[r2SCAN] Zr3Ti2Mn3 in No. 8: E_form = -0.04 eV/atom